First-principles data

free-electron attachment to gas-phase Ga(AsH3) producing the atomic gallium anion and neutral AsH3 by r²SCAN-D4//ωB97X-D3(BJ) (remark: not checked against measurements; an atom's spin-orbit lowering may be too small) -> thermochemical threshold energy at 0 K -0.15 eV
hydroxylated monoclinic HfO2(-111), with 2.3 terminal OH and 2.3 bridging OH per nm², surface Hf atom (bonded to 7 O; 1.6 Å below the adsorbate-free surface's top heavy atom) beside intact adsorbed acetone, coverage 0.76 per nm² by PBEsol ΔSCF on r²SCAN+rVV10 geometries (remark: its lab check passed, but had no case like this; its calibration, in a metal, may not carry over; a bond of the surface opens; less sure for a transition metal in a compound) -> core-level Hf 4f7/2 binding energy (from the vacuum level of the adsorbate-free surface, calibrated to one measured line) 21.24 eV
pair of neutral Ca and Cu atoms in vacuum, lowest electronic state found, classical scattering by the repulsive part of the potential, by centre-of-mass energy by scalar-relativistic LDA (remark: not checked against measurements) -> momentum-transfer cross section (at 100 eV) 3.16 Å², momentum-transfer cross section (at 300 eV) 1.89 Å², momentum-transfer cross section (at 1000 eV) 1.01 Å², momentum-transfer cross section (at 3000 eV) 0.505 Å²
amorphous InGaZnO4 of low density (5.53 g/cm³), Zn atom (bonded to 4 O; 3.68 Å from the defect) at an O vacancy holding two H (charge +2; as one H on metal and a hydroxyl; the missing O was bonded to 2 In and 2 Zn; nearest metals In at 1.9 Å, In at 2.1 Å, Zn at 2.4 Å, Zn at 3.1 Å and Ga at 3.6 Å) by r2SCAN (remark: such values missed their lab check; a learned potential made the glass) -> quadrupole coupling C_Q of ⁶⁷Zn 40.7 MHz, field-gradient asymmetry η 0.17